DFT (PBEsol) run on Hf2V3Rh (R-3m), Y substituting for Hf, 1 in 8 finished: energy of substitution = 1.22 eV